Computed values

With RPBE//rev-vdW-DF2, we obtain for the reaction SiCl4* → SiCl3* + Cl* on Si-terminated tetragonal MoSi2(112) precovered with 3.6 (Cp) per nm² (1.65 nm² cell) (remark: the barrier may be too high, as the path starts above the reactants' lowest state; the layer rearranges into a higher form than its reference, and a lower one may exist; the search may have missed a lower arrangement of the layer; the saddle is mainly another motion than the bond's breaking; the clean surface's cell may differ in width) a coverage-induced shift of the transition-state energy from its clean-surface value, both relative to the gas phase of 3.19 eV. Calculations on the reaction MeCpH* → (MeCp)* + H* on Si-terminated HfSi(210) (axes b < c < a) (MeCpH: 1-methylcyclopentadiene) with r²SCAN+rVV10//rev-vdW-DF2 (remark: not checked against measurements) yield a reaction energy at infinite separation of the adsorbed species of -0.60 eV. With rev-vdW-DF2//r²SCAN+rVV10, we obtain for the reaction Co* + F* + CH4(g) → Co(CH3)* + HF(g) at a top Co atom (originally bonded to 5 F) on CoF2(110) surface (1.25 nm² cell) (remark: not checked against measurements; its electronic state is in doubt) a reaction energy of the ligand's uptake of 1.95 eV. With harmonic transition-state theory on r²SCAN+rVV10//rev-vdW-DF2, we obtain for *Al(C2H5)Cl → *AlCl + *C2H5 on the Al-terminated (100) facet of NiAl (remark: the same calculation in rev-vdW-DF2 missed its lab check on barriers) a log10 of the rate constant of the forward reaction in s⁻¹ at 200 °C of 8.2, a log10 of the rate constant of the forward reaction in s⁻¹ at 300 °C of 8.9, a log10 of the rate constant of the forward reaction in s⁻¹ at 400 °C of 9.4 and a log10 of the backward rate constant in site⁻¹ s⁻¹ at 300 °C and unit coverages of 4.0.